r2SCAN with spin–orbit coupling run on Au5Ca [F-43m], r2SCAN-relaxed structure finished: mean Fermi velocity v_F = 7.70 ×10⁵ m/s
PBEsol run on Pd2Nb [Immm] (remark: not checked against measurements) finished: product of bulk resistivity and electron mean free path for current along a, with constant mean free path = 5.80 ×10⁻¹⁶ Ω m², ρ₀λ product along b (constant mean free path approximation) = 7.72 ×10⁻¹⁶ Ω m², ρλ along the c axis at constant λ = 15.6 ×10⁻¹⁶ Ω m², orientation-averaged ρ₀λ figure of merit in the constant-mean-free-path approximation = 8.20 ×10⁻¹⁶ Ω m²
RPBE on r2SCAN geometries run on amorphous Ir45Ta55 with one Ir atom replaced by Rh, unweighted average over sites (remark: the same calculation in r2SCAN missed its lab check; a learned potential made the glass; only 2 sites gave a value; sites were chosen for an easy hop of the host's atom) finished: activation energy of the vacancy hop relative to that of Ir itself (difference in barriers minus vacancy binding) = -0.10 eV
PBEsol run on Pca2₁ ZrO2 with 12.5% Ta on cation sites and 6.25% N on anion sites, zero pressure, single Zr28Ta4O60N4 SQS realization, lowest switching path found with all atoms free to move independently, 32 f.u. (remark: not checked against measurements) finished: energy barrier for polarization reversal = 42.9 meV per formula unit
r2SCAN+rVV10 run on (110) surface of germanium with every outermost atom terminated by a single hydrogen atom, etch step (*Ge)(*GeH)2GeH + HF(g) + H2O(g) → (*Ge)(*GeH)GeHF + *GeH2 + H2O(g) (HF breaking the Ge-Ge chain bond, with H2O as the proton's relay), in-plane cell area of 1.36 nm² (remark: its k-points omit Γ, so the gap may be too wide) finished: E_LUMO − E_vac of the slab (after the step, any gaseous product desorbed) = -3.05 eV
scalar-relativistic MP2 run on pair of neutral H and Ir atoms in vacuum, collision: head-on, energy: CM frame, electronic state: lowest found (remark: not checked against measurements; lacks spin-orbit coupling, which matters here) finished: apsis of the collision at 1 eV = 1.092 Å, apsis of the collision at 3 eV = 1.034 Å, apsis of the collision at 10 eV = 0.909 Å, apsis of the collision at 30 eV = 0.743 Å, apsis of the collision at 100 eV = 0.543 Å
r2SCAN on HSE06 geometries run on quartz (SiO2) [P3_221], Cr_Si defect, charge -2, spin 2, about C2 symmetry, nucleus: O with 2 Si at 1.60 to 1.61 Å, 3.57 Å from the atom with the most spin, mean of 4 alike finished: C_Q(¹⁷O) = -5.38 MHz, atomic spin population (Voronoi partitioning) = 0.007 electrons
LAK on r2SCAN geometries run on amorphous mixed oxide of indium, gallium and zinc in the atomic proportions 4:1:1, Zn atom (bonded to 5 O; to 4 O without the defect; 2.82 Å from the defect) at interstitial H (charge +1; as a hydroxyl; nearest metals Zn at 2.2 Å, Zn at 2.3 Å, In at 2.7 Å, In at 2.7 Å and In at 2.8 Å) (remark: such values missed their lab check; a learned potential made the glass; includes a lasting rearrangement of the glass) finished: ⁶⁷Zn quadrupole coupling C_Q (eQV_zz/h) = 15.6 MHz
HSE06 run on orthorhombic ZrPbO3, Sn_Pb defect, 4g Wyckoff position, first coordination shell of 4 oxygen atoms at an average distance of 2.50 Å (remark: a charge may not be stable; the carriers may be the host's own) finished: lowest stable charge state = -2 e
r2SCAN+rVV10 run on shorted parallel-plate capacitor made of (0001)-oriented WZ ZnO and (111)-oriented, nitrogen-terminated NbN electrodes, abrupt monodomain MFM stack, film of 8 cation layers, rs-NbN strained to its lattice, layers numbered from tail to head of P (remark: not checked against measurements; an electrode reconstructed) finished: average Bader charge of the cations in cation plane 7 = 1.27 e, average Bader charge of the cations in cation plane 8 = 1.25 e
binary-encounter-Bethe (BEB) theory on Hartree-Fock orbitals with an ωB97M-V threshold run on gaseous BCl3(PH3), name: trichloro(phosphine)boron (remark: not checked against measurements) finished: electron-impact TICS at 100 eV = 14.8 Å², electron-impact TICS at 200 eV = 11.4 Å², electron-impact TICS at 500 eV = 6.47 Å², electron-impact TICS at 1000 eV = 3.87 Å²
r2SCAN+rVV10 run on bare amorphous InGaZnO4, reaction HfCl3* → HfCl2* + Cl* (further dissociation; following HfCl4 → HfCl3* + Cl*; the grafted Hf is bonded to three O of the surface), 1.16 nm² cell (remark: one patch of a glass that a learned potential made; other bonds change too) finished: Δμ_z per cell at the TS relative to the surface before reaction (z along the outward normal) = -0.10 e Å, change in the cell's outward dipole (with the products adsorbed, from the surface before the step) = -0.08 e Å
CCSD(T)//ωB97X-D3(BJ) run on free-electron attachment to gas-phase Ga(OAc) producing the atomic gallium anion and neutral OAc (remark: not checked against measurements; an atom's spin-orbit lowering may be too small) finished: 0 K thermochemical threshold energy = 4.51 eV
r2SCAN ΔSCF on r2SCAN+rVV10 geometries run on (2×2)-O/Ru(0001) (0.25 ML, hcp hollow), surface O atom (bonded to Ru, and to C of the adsorbate; 0.9 Å above the adsorbate-free surface's top heavy atom) beside intact adsorbed thiophene, adsorption density 0.99 nm⁻² (remark: its lab check passed, but had no case like this; partly dissociated, with a bond stretched by over 18%; a bond of the surface opens) finished: E_B(O 1s) (E_F = 0, calibrated to one experimental line) = 530.25 eV
LDA run on ZrO2 in the polar orthorhombic Pca2_1 phase, (011)-oriented film, -1% biaxial strain (remark: not checked against measurements) finished: calculated electronic band gap = 3.93 eV
r2SCAN run on amorphous In-Zn mixed oxide with a molar In-to-Zn ratio of 1:1, O atom (bonded to 2 In and 2 Zn; 2.96 Å from the defect) at interstitial H (charge -1; as H on metal; nearest metals In at 1.8 Å, In at 2.0 Å, In at 2.9 Å, In at 2.9 Å and In at 3.0 Å) (remark: such values missed their lab check; a learned potential made the glass; usually not the lowest form at this charge) finished: ¹⁷O NMR quadrupolar coupling parameter C_Q = -1.72 MHz, asymmetry parameter of the nuclear quadrupole interaction = 0.74
rev-vdW-DF2 run on Al3Ni2 (11-21) [P-3m1], outer planes as cut: Ni/Al/Ni/Al at depths of 0.0/0.3/0.5/0.9 Å, axes: 4.0 × 4.0 × 4.9 Å (remark: not checked against measurements) finished: E_vac − E_F = 4.59 eV
PBEsol on HSE06 geometries run on 3C-SiC [F-43m], vacancy of C, 3C polytype, charge +1, spin 1/2, about Cs symmetry, nucleus: Si with 4 C at 1.87 to 1.88 Å, 4.5 Å from the atom with the most spin, mean of 4 alike (remark: not a gapped ground state in this method) finished: atomic spin population (Voronoi partitioning) = 0.007 electrons
HSE06-D3//r2SCAN+rVV10 run on SiH4 adsorbed on hydroxylated wurtzite ZnO(0001) with 5.6 bridging OH per nm², molecularly adsorbed at 0.92 per nm² (remark: not checked against measurements; the slab has an unscreened polarization field; at best metastable, as a reacted form is lower in r2SCAN+rVV10; a bond of the surface opens) finished: adsorption energy E_ads (negative = exothermic) = -0.94 eV
harmonic transition-state theory on optB88-vdW//rev-vdW-DF2 run on HCO(a) → CO(a) + H(a) on NiAl(110)-Al/Ni (remark: the same calculation in rev-vdW-DF2 missed its lab check on barriers) finished: log10 k_f(200 °C) in s⁻¹ = 6.0, log10 k_f(300 °C) in s⁻¹ = 7.4, log10 k_f(400 °C) in s⁻¹ = 8.4, base-10 logarithm of the per-site reverse rate constant in s⁻¹ at 300 °C and unit coverages = 1.7
transition-state theory on HSE06-D3(BJ)//r2SCAN+rVV10 run on NH2/NH-terminated amorphous Si3N4 (4.3 NH2/nm², 4.3 NH/nm²), imidazole adsorbed, 1.16 nm² surface unit cell, gas-phase pressure of 10 Pa (remark: not checked against measurements; one patch of a glass that a learned potential made; the slab has a lower form) finished: lg θ_eq for molecular adsorption at 250 °C, with no reactions considered = -3.9
ωB97X-D3(BJ) run on gaseous RhOF⁻, quartet, anion of: fluorooxorhodium finished: rhodium–oxygen distance = 1.738 Å, rhodium–fluorine distance = 2.004 Å, F–Rh–O valence angle = 180 deg
r2SCAN run on amorphous Ga-Zn oxide (Ga:Zn = 1:2), Zn atom (bonded to 4 O; 3.85 Å from the defect) at interstitial H (charge -1; as a hydroxyl; nearest metals Zn at 2.4 Å, Ga at 2.4 Å, Zn at 2.4 Å, Zn at 2.7 Å and Zn at 2.7 Å) (remark: such values missed their lab check; a learned potential made the glass; metals trap two of the electrons, and in HSE06 such forms are almost never as stable as charge +1) finished: ⁶⁷Zn quadrupole coupling C_Q (eQV_zz/h) = 32.9 MHz, asymmetry parameter of the nuclear quadrupole interaction = 0.15
PBEsol + Boltzmann transport with a constant mean free path run on B2 AgSc, r2SCAN-relaxed structure (remark: the same calculation in r2SCAN missed its lab check) finished: apparent carrier concentration from the magnitude of the mean Hall coefficient at 295 K = 16.7 ×10²² cm⁻³, μ_H/λ at 295 K (mean free path λ in nm) = 0.362 cm²/Vs
optB88-vdW//rev-vdW-DF2 run on Al–ligand bond cleavage on Al-terminated γ-TiAl(110) (Al(CH3CH(CH2)CH3)2I* → Al(CH3CH(CH2)CH3)I* + CH3CH(CH2)CH3*) (remark: the same calculation in rev-vdW-DF2 missed its lab check) finished: activation energy (E_a) relative to the adsorbed reactant state = 0.01 eV, transition-state energy relative to the gas-phase reactant = -1.58 eV
ωB97X-D3(BJ) run on gaseous [(ZnCl2)2]⁺, doublet, cation of: zinc dichloride dimer finished: zero point energy (ZPE) = 0.144 eV, min. harmonic vib. freq. = 22 cm^-1, highest harmonic frequency = 466 cm^-1
ωB97X-D3(BJ) run on gaseous Ru(CO)4(PMe3), name: tetracarbonyl(trimethylphosphine)ruthenium finished: maximum C-Ru-P angle = 180 deg
r2SCAN run on an extra Al atom in amorphous Zn2SiO4, charge +3, Fermi level at mid-gap, mean over cells' lowest sites (remark: not checked against measurements; a learned potential made the glass) finished: solution energy referenced to bulk Al = -5.28 eV, E_sol vs. isolated Al atom = -8.87 eV
r2SCAN run on amorphous In-Ga-Zn oxide (In:Ga:Zn = 1:1:4), Ga atom (bonded to 4 O; 2.85 Å from the defect) at interstitial H (charge -1; as a hydroxyl; nearest metals Zn at 2.4 Å, Zn at 2.5 Å, Ga at 2.5 Å, Ga at 2.8 Å and In at 3.2 Å) (remark: not checked against measurements; a learned potential made the glass; it may ionize in a larger cell; metals trap two of the electrons, and in HSE06 such forms are almost never as stable as charge +1; includes a lasting rearrangement of the glass; without the cell's charged background, about 0.2 eV higher per unit of positive charge; with the core hole its sign may differ) finished: initial-state contribution to the Ga 1s binding energy shift from the average over Ga atoms in the defect-free film = -0.26 eV, initial-state gallium 1s core-electron binding energy minus that of the same atom without the defect = 0.01 eV
optB88-vdW on rev-vdW-DF2 geometries run on bare Ir(111) surface, ordered monolayer of the phosphonic acid C8H19O3P (R-PO(OH)2 → RPO3H* + ½ H2, R = octyl), molecules packed at 5.24 per nm², 1 to a cell (remark: this kind of calculation missed its lab check; such changes were mostly too negative; noisy by about 0.05 eV) finished: work function shift relative to the uncoated surface = -2.70 eV
PBE0-D3(BJ)//ωB97X-D3(BJ) run on reactant complex of the gas-phase abstraction Ir(acac)(CO)2 + H → Ir(CH3C(O)CHC(CH2)O)(CO)2 + H2, doublet; acac: acetylacetonate (remark: not checked against measurements) finished: relative enthalpy at 298 K (vs. separated reactants) = -112.9 kJ/mol
HSE06 (partly with r2SCAN force constants) + T-matrix and Boltzmann transport run on diamond cubic Si [Fd-3m], interstitial C, neutral (remark: the same calculation in r2SCAN missed its lab check; rough, as its electronic state depends on the k-points; rough, as an atom is too loosely held to be harmonic) finished: κ_L at room temperature with 1 × 10¹⁷ defects/cm³ = 173 W/mK, lattice component of the thermal conductivity at room temperature with 1 × 10¹⁸ defects per cm³ = 166 W/mK, κ_ph (T = 300 K, n_def = 1 × 10¹⁹ cm⁻³) = 133 W/mK, κ_latt(300 K) at a defect concentration of 1×10²⁰ cm⁻³ = 68.5 W/mK